Computed values

* clean (100) surface of copper, Cl atom (in Cl3Si; bonded to Si) of reacted SiCl4 (split into Cl3Si (on Cu) and Cl (on Cu)), coverage 0.99 per nm²: RPBE ΔSCF on r²SCAN+rVV10 geometries (remark: its lab check passed, but had no case like this; other products may be lower) Cl 2p3/2 BE (vs. E$_F$, one-point calibration to experiment) 199.25 eV
* a Ge vacancy near the interface of SiO2 on Si0.75Ge0.25(001) strained to Si, 4.7 Å into the Si0.75Ge0.25 from interface 2, at a site bonded to 1 Ge + 3 Si: DFT-r2SCAN (remark: one site in one model; a nearby site is lower; a lower state of another sort isn't counted; the defect moves or rebonds away from this site; not converged with the cell's size; the same calculation in HSE06 missed its lab check) 0/-1 CTL relative to the Si$_{0.75}$Ge$_{0.25}$ VBM 0.08 eV
* (101) surface of α-cristobalite SiO$_2$ with 4.9 Q³ silanols per nm², reaction O-Si(SiCl3)Cl2* + iPrOH → O-Si(SiCl3)Cl(OiPr)* + HCl (co-reactant's ligand exchange; following O-H* + Si2Cl6 → O-Si(SiCl3)Cl2* + HCl; the grafted Si is bonded to one O of the surface; SiCl3 = trichlorosilyl), 1.63 nm² cell: r²SCAN+rVV10 (remark: charges from the smooth valence density) Bader atomic charge on the reacting Si centre at the saddle point 2.37 e, Bader atomic charge on the reacting Cl centre at the saddle point -0.72 e
* a free-standing (211) film of 5 cation layers cut from antipolar orthorhombic (Pbca) Hf0.5Zr0.5O2, indexed on a 10.0 × 5.2 × 5.1 Å cell, Hf and Zr in alternate planes, with 4 × (O replaced by NH) on each face per 90 Å² cell: r²SCAN+rVV10 (remark: not checked against measurements; sensitive to the arrangement of H) interplanar spacing of cation planes 1 and 2, indexed from the surface with the higher vacuum energy level 2.934 Å, interplanar spacing of cation planes 2 and 3, indexed from the surface with the higher vacuum energy level 2.950 Å, interplanar spacing of cation planes 3 and 4, indexed from the surface with the higher vacuum energy level 2.950 Å, interplanar spacing of cation planes 4 and 5, indexed from the surface with the higher vacuum energy level 2.937 Å
* monoclinic zirconia [P2$_1$/c, #14], C at an interstitial site, net spin 0 μB at charge +4 and 1 μB at charge +3, in a metastable form at charge +3: DFT-HSE06 (remark: one charge is never the lowest (negative U); the host also self-traps holes; such energies were too low in their lab check) vertical PL energy, valence band hole captured by the defect at q = +3 1.09 eV, vertical photoionisation energy for hole release from charge state +4 4.66 eV
* hydroxylated ($\bar{1}$11) surface of monoclinic HfO$_2$ with 2.3 terminal OH/nm² and 2.3 bridging OH/nm², band of the bend of OH bonded to two Hf (the lower in wavenumber of 2 such; 2 modes per cell) at the reacting site before the step O-H* + Si(nPr)Cl3 → O-Si(nPr)Cl2* + HCl, 1.3 nm² cell: DFT-PBEsol (remark: not checked against measurements; rough, from few k-points) in-plane IR intensity per cell (x + y) 270 km/mol
* amorphous In-Ga-Zn-O (In:Ga:Zn = 2:3:1), Ga atom (bonded to 4 O; 3.80 Å from the defect) at an O vacancy (charge 0; the missing O was bonded to 2 In and 2 Ga; nearest metals In at 1.9 Å, Ga at 1.9 Å, Ga at 2.4 Å, In at 2.4 Å and In at 3.6 Å): HSE06 on r²SCAN geometries (remark: such values missed their lab check; a learned potential made the glass) ⁷¹Ga quadrupolar coupling constant C_Q -31.5 MHz
* cubic gallium arsenide, Sn–H complex (Sn$_{Ga}$–H$_{i}$), charge +1, spin 1/2, about C3v symmetry, nucleus: Ga with 4 As at 2.45 to 2.47 Å, 6.91 Å from the atom with the most spin, mean of 3 alike: DD-PBE0 on HSE06 geometries (remark: this charge is never the stable one; the isotropic part lacks core polarization) isotropic hf interaction constant a of ⁶⁹Ga 13.3 MHz, b(⁶⁹Ga) (axial hf term, A∥ = a + 2b) 0.53 MHz
* Ta self-diffusion along the Σ11 (332)[1-10] symmetric tilt grain boundary in bcc Ta: RPBE (remark: the same calculation in r2SCAN missed its lab check) formation energy of a Ta vacancy, E$_f$^vac 1.59 eV, Ta self-interstitial atom formation energy 2.10 eV
* interstitial H in a non-crystalline Al-Sn-Zn mixed oxide (Al:Sn:Zn = 1:2:4 by moles of metal), mean over 3 sites with 1 Sn + 1 Zn around the site: DFT-HSE06 (remark: a learned potential made the glass; not checked against measurements; a larger cell would probably lower r2SCAN's barrier at some sites) min. single-hop energy barrier for hydroxyl formation from H bound to metal, charge state -1 0.85 eV
* (2×1) Si(001) with H termination everywhere else, band of the antisymmetric Ge-H stretch of GeH2 bonded to two Ge (one mode per cell) at the reacting site after the step Ge2H6(g) → Ge2H5* + H* (at the two atoms of one dimer (bare Si and bare Ge)), 2.4 nm² cell: r²SCAN+rVV10 (remark: the product may have lower forms) harmonic vibrational wavenumber ν̃ 2118 cm⁻¹, Morse-corrected vibrational frequency 2039 cm⁻¹, vibrational wavenumber in the harmonic approximation with hydrogen exchanged for deuterium 1510 cm⁻¹
* 4H-SiC [P63mc], Sc on Si's site next to Si on C's site, 4H polytype, charge +4, Cs symmetry: DFT-r2SCAN (remark: further local modes may be missing) average distance between the defect Si atom and 3 neighboring C atoms 1.858 Å, total spin magnetic moment 1 Bohr magnetons
* bixbyite indium oxide, Zn–F complex (Zn$_{In}$–F$_{i}$), charge -1, spin 1/2, on the In site with 6 O at a mean 2.18 Å, about C1 symmetry, nucleus: Zn with 6 O at 2.01 to 2.28 Å, part of the defect, 2.01 Å from the atom with the most spin: DD-PBE0 on HSE06 geometries (remark: the isotropic part lacks core polarization) isotropic part of the zinc-67 hyperfine coupling -17.6 MHz, axial component (A∥ − A$_{iso}$)/2 of the ⁶⁷Zn hyperfine tensor 0.99 MHz
* elementary step CH$_2$NH* → CH$_2$* + NH* on RuAl(110) with mixed Al/Ru termination: harmonic transition-state theory on optB88-vdW//rev-vdW-DF2 (remark: the same calculation in rev-vdW-DF2 missed its lab check on barriers) decadic logarithm of the forward rate coefficient in s⁻¹ at 200 °C 2.1, decadic logarithm of the forward rate coefficient in s⁻¹ at 300 °C 4.1, decadic logarithm of the forward rate coefficient in s⁻¹ at 400 °C 5.5, log10 of the reverse rate constant in s⁻¹ at 300 °C, per site at unit coverages -0.8, log10 of the reactive sticking coefficient at 300 °C 0.0
* amorphous oxide of In and Ga in the atomic ratio 1:5, O atom (bonded to 3 Ga at 1.84 to 1.91 Å), defect-free, quenched sample 5: DFT-r2SCAN (remark: such values missed their lab check; a learned potential made the glass) electric quadrupole coupling constant C_Q of the O-17 nucleus 3.60 MHz, η$_Q$ 0.66
* Mo$_3$Al [Pm$\bar{3}$n, #223], Li diffusion by exchange with a vacancy, on Mo's site, paired with a vacancy of Mo: DFT-r2SCAN (remark: this method missed its lab check; an upper bound) extrinsic diffusion activation energy (fixed vacancy concentration) 2.66 eV
* amorphous Al$_2$O$_3$ with 7.2×10¹⁴ OH/cm², reaction O-H* + InMe3 → O-InMe2* + CH4 (first ligand exchange), 1.11 nm² cell: rev-vdW-DF2//r²SCAN+rVV10 (remark: r2SCAN+rVV10 missed its lab check on barriers; one patch of a glass that a learned potential made) E$_a$ from the adsorbed state 0.47 eV, ΔE‡ measured from the infinitely separated reactants -0.58 eV, reverse activation energy from the adsorbed products 1.74 eV
* Re (rhenium) [P6$_3$/mmc, #194]: PBEsol on rescaled r²SCAN geometries (remark: not checked against measurements) ballistic conductance per cross-sectional area of the bulk crystal for [11$\bar{2}$$\bar{3}$] transport at 300 K 1.43 ×10¹⁵ S/m²
* zinc-blende gallium phosphide [F$\bar{4}$3m, #216], Si–vacancy complex (Si$_{Ga}$–V$_{P}$), charge -1, spin 1/2, about C1 symmetry, nucleus: Ga with 3 P at 2.39 to 2.41 Å, with the most spin: r²SCAN on HSE06 geometries (remark: a lower, rearranged state exists; the isotropic part lacks core polarization; in a test radical the isotropic part was over 25% off the all-electron value) isotropic hf interaction constant a of ⁶⁹Ga 2222 MHz, b(⁶⁹Ga) (axial hf term, A∥ = a + 2b) 72.1 MHz
* dmap adsorbed on Ni/Si-terminated NiSi(111) precovered with 13.0 Si per nm², 1.54 nm² cell, dmap: 1-dimethylamino-2-propoxide: optB88-vdW//rev-vdW-DF2 (remark: the same calculation in rev-vdW-DF2 missed its lab check on clean surfaces; the search may have missed a lower arrangement of the layer; the clean surface's cell may differ in width) change in adsorption energy relative to the clean surface (positive = weaker binding) 0.43 eV
* V_Ge center in the near-interface region of SiO$_2$-on-Si$_{0.5}$Ge$_{0.5}$(001) with Si$_{0.5}$Ge$_{0.5}$ strained in plane to Si, 2.0 Å into the Si0.5Ge0.5 from interface 2, at a site bonded to 1 Ge + 3 Si: DFT-HSE06 (remark: one site in one model; the defect moves or rebonds away from this site; its rebonding leaves an atom further out short of a bond; this method missed its lab check) isotropic 29Si hyperfine splitting constant of the atom bearing the most spin density, in the -3 charge state -304.3 MHz
* BN [P63mc], wurtzite structure, in shear on (0001) along [1-100], other stresses relaxed: DFT-r2SCAN ΔV/V$_0$ at shear strain γ = 21% 0.9 %, ΔV/V$_0$ at shear strain γ = 24.5% 1.2 %
* substitutional W on an Ga site with added H near the amorphous SiO$_2$/amorphous InGaZnO$_4$ interface, 0.3 Å into the amorphous InGaZnO4 from interface 1: HISS (remark: one site in one model; the glass itself may hold the carrier; the passivant doesn't stay bonded at the defect; its depth differs with its charge; not checked against measurements) E(+3/+2) − E$_V$, with E$_V$ of amorphous InGaZnO$_4$ 2.56 eV
* the reaction Ti(N(CH3)2)2Cl2* → Ti(N(CH3)2)2Cl* + Cl* on Al-terminated Al3Ti(110) precovered with 8.6 Cl per nm², 1.4 nm² cell: harmonic transition-state theory on RPBE//rev-vdW-DF2 (remark: the surface itself rearranges; the layer rearranges into a higher form than its reference, and a lower one may exist; may include a further rebuilding of the surface; the layer is metastable; only an estimate, as no saddle converged; may be too fast, as any rise to the separated fragments isn't counted) common logarithm of the reaction probability per surface collision from the gas phase at 300 °C, layer blocking not included -26.1
* Co(CO)$_3$(NO) adsorbate on the Co/Si-terminated CoSi$_2$(110) facet: r²SCAN+rVV10//rev-vdW-DF2 (remark: the same calculation in rev-vdW-DF2 missed its lab check on binding energies; a bond is so stretched that an adsorbate may be little more than its pieces; a ligand is bound by another atom than usual) harmonic Gibbs free energy of adsorption at 10 Pa and 200 °C -1.33 eV, harmonic Gibbs free energy of adsorption at 10 Pa and 300 °C -1.02 eV, harmonic Gibbs free energy of adsorption at 10 Pa and 400 °C -0.72 eV
* Aurivillius-phase strontium bismuth tantalate [Cmc2$_1$, #36], Ir-for-Sr substitution: DFT-HSE06 (remark: a further charge may be stable) most positive stable charge 3 e, lowest value of q among the stable charge states -1 e
* bare anatase TiO2(101), ordered monolayer of the carboxylic acid C12H25NO2 (R-COOH → RCOO* + H*, R = 11-aminoundecyl, H* on a surface anion), 5.17 molecules per nm², 2 per cell: rev-vdW-DF2 n(gauche) for the tail bonds 0 per cell, mean number of surface anchoring bonds 1 per molecule, average O(molecule)–Ti(surface) bond distance 1.92 Å
* bare In0.5Ga0.5As(110), O atom (bonded to H and C, and to Ga of the surface) of intact adsorbed MeOH, coverage 0.69 per nm²: HSE06 ΔSCF on r²SCAN+rVV10 geometries (remark: not checked against measurements; the alloy is an ordered stand-in) O 1s core-electron binding energy shift (ΔCEBE) relative to O bonded to H and C in an isolated methanol molecule -0.75 eV
* polar Pca2₁ phase of HfO$_2$ with 6.25 cat.% Sc and compensating vacancies on 1.56% of O sites, (111) film at -1% biaxial strain, one quasi-random Hf30Sc2O63 cell, uniform polarization reversal through the tetragonal structure: DFT-PBEsol (remark: not checked against measurements) polarization reversal barrier 60.2 meV per formula unit, energy difference between the reversed and initial states at fixed dopant positions 4.1 meV per formula unit, spontaneous polarization P$_s$ (half the switched charge along c) 52.5 μC/cm2
* alpha-germanium, S–S complex (S$_{Ge}$–S$_{Ge}$), at the measured lattice, charge +2: DFT-r2SCAN Ge Bader charge (mean of 6 atoms, 3.2 Å from defect centre) 0.27 e, Ge Bader charge (mean of 4 atoms, 4.1 Å from defect centre) 0.01 e, Ge Bader charge (mean of 6 atoms, 5.2 Å from defect centre) 0.01 e
* AlN(10-10), with one OH on each top Al and one H on each top N, reaction O-H* + SiH3(NiPr2) → O-SiH3* + HNiPr2 (first ligand exchange), 0.93 nm² cell: RPBE//r²SCAN+rVV10 (remark: r2SCAN+rVV10 missed its lab check on barriers; the saddle may be that of another motion) activation energy (largest minimum-to-saddle rise) 0.73 eV, ΔE‡ measured from the infinitely separated reactants 1.19 eV, reverse activation energy, taken as the largest rise from a minimum to a saddle point 1.40 eV, overall energy barrier including desorption (largest rise from any state to a later one) 1.19 eV
* wurtzite gallium nitride [P6$_3$mc, #186], In–Si complex (In$_{Ga}$–Si$_{Ga}$), charge +1, C1 symmetry, local vibrational mode: the 4th highest of 7, mainly a stretch of N-Si: DFT-r2SCAN (remark: may lie within the host's longitudinal optical band) Δω$_{harm}$ (²⁸Si→³⁰Si at defect Si) -4.2 cm⁻¹, Δω$_{harm}$ (¹⁴N → ¹⁵N at an N site 1.79 Å from the defect Si) -12.7 cm⁻¹